With HISS, we obtain for a Si dangling bond (backed by three O) with Al in place of the Si near the interface of SiO2 on Si(110) (4.3 Å into the amorphous SiO2 from interface 2) (remark: one site in one model; a hybrid's energy for a metal is a doubtful reference; not checked against measurements) a passivation reaction energy (negative if exothermic) exchanging atoms with fcc Al and Si (Fermi level at mid-gap of Si) of -1.44 eV.